Computed values

1. orthorhombic Ce$_{3}$Mn$_{4}$Si$_{4}$ (Immm): r2SCAN theoretical density 5.97 g/cm³, decomposition energy ΔE$_{d}$ (compound minus competing phases) 35 meV per atom, crystal binding energy relative to isolated atoms 4.52 eV/atom, N(E$_{F}$) 0.95 per eV per atom